DFT-r2SCAN run on Pb4SnSe5 (space group R-3m), (11-20) surface, 4.3 Å film (remark: doubtful: it includes the strain energy of another functional's geometry) finished: surface energy σ = 0.2 J/m2
DFT-r2SCAN run on Cd2 Mg1 O6 Zn3 (101̄0) (space group P31m), thickness t = 5.1 Å finished: surface energy σ = 1.0 J/m2
WC run on CdHgTe2 (space group R3m), (11-20) surface, 4.6 Å film (remark: doubtful: it includes the strain energy of another functional's geometry) finished: surface energy σ = 0.2 J/m2
PET-MAD-S 1.6 (machine-learned potential) run on SnGeO4 (space group Cmmm), (100) surface, 12.9 Å film finished: surface energy σ = 1.3 J/m2
vdW-DF-C09 run on FeB-type TiSi (space group Pnma), (100) surface, 13.1 Å film (remark: doubtful: it includes the strain energy of another functional's geometry) finished: surface energy σ = 2.8 J/m2
BLYP run on rhombohedral Al4C3 (space group R-3m), (11-20) surface, 5.0 Å film (remark: doubtful: it includes the strain energy of another functional's geometry) finished: surface energy σ = 1.7 J/m2
DFT-PBE run on Hf1 N3 Nb1 Zr1 (112̄0) (space group P3m1), thickness t = 4.8 Å finished: surface energy σ = 2.5 J/m2
revPBE run on Ge1 Pt2 Si1 (010) (space group P2₁/m), thickness t = 3.6 Å (remark: doubtful: it includes the strain energy of another functional's geometry) finished: surface energy σ = 0.9 J/m2
DFT-PBE run on pilsenite (Bi₄Te₃) (space group R3̄m), (112̄0) surface, thickness t = 11.1 Å finished: surface energy σ = 0.4 J/m2
PET-OMat-S (machine-learned potential) run on Ge4 S1 Sn1 Te4 (010) (space group Cm), thickness t = 8.4 Å finished: surface energy σ = 0.2 J/m2
DFT-PBEsol run on LiBiO3 (space group R-3c), (11-20) surface, 8.1 Å film finished: surface energy σ = 1.2 J/m2
DFT-PBE run on Si4 Ta1 Ti1 (110) (space group F222), thickness t = 8.3 Å (remark: doubtful: it includes the strain energy of another functional's geometry) finished: surface energy σ = 2.5 J/m2
DFT-PBE run on GeSiCSn (space group P3m1), (11-20) surface, 7.4 Å film finished: surface energy σ = 0.8 J/m2
PBE+D3(BJ) run on Bi3 Na1 (0001) (space group P6₃/mmc), thickness t = 11.2 Å (remark: doubtful: it includes the strain energy of another functional's geometry) finished: surface energy σ = 0.5 J/m2
rev-vdW-DF2 run on TiPtSi (space group F-43m), (110) surface, 6.3 Å film (remark: doubtful: it includes the strain energy of another functional's geometry) finished: surface energy σ = 2.3 J/m2
DFT-PBE run on Mo2 Nb1 (010) (space group Fmmm), thickness t = 6.8 Å (remark: doubtful: it includes the strain energy of another functional's geometry) finished: surface energy σ = 2.7 J/m2
DFT-PBE run on AgAlSSe (space group Cc), (010) surface, 12.2 Å film finished: surface energy σ = 0.4 J/m2
PBEsol+D3 run on GeSiO4 (space group Cmmm), (010) surface, 12.3 Å film (remark: doubtful: it includes the strain energy of another functional's geometry) finished: surface energy σ = 1.4 J/m2
RPBE run on Hg2 Mg3 S4 Se1 (112̄0) (space group R3m), thickness t = 8.2 Å finished: surface energy σ = 0.3 J/m2
PET-MAD-S 1.6 (machine-learned potential) run on La2 Sb1 (100) (space group I4/mmm), thickness t = 4.7 Å finished: surface energy σ = 0.8 J/m2
PBEsol+D3 run on Li4NF (space group I41/a), (001) surface, 7.4 Å film finished: surface energy σ = 1.2 J/m2
MACE-MPA-0 (machine-learned potential) run on alpha-tungsten disilicide (110), thickness t = 9.1 Å finished: surface energy σ = 2.0 J/m2
DFT-PBEsol run on rock-salt hafnium nitride (001) (space group Fm3̄m), thickness t = 6.8 Å (remark: doubtful: it includes the strain energy of another functional's geometry) finished: surface energy σ = 1.7 J/m2
PBE+D3(BJ) run on S1 Se1 Te1 Zn3 (112̄0) (space group P3m1), thickness t = 8.1 Å (remark: doubtful: it includes the strain energy of another functional's geometry) finished: surface energy σ = 0.4 J/m2